Computed values

Q: What does r2SCAN+rVV10 give for rutile iridium oxide (100) on a cubic SrN2O6(110) substrate?
A: The shortest distance across is 2.00 Å and the interface dipole is 1.11 eV.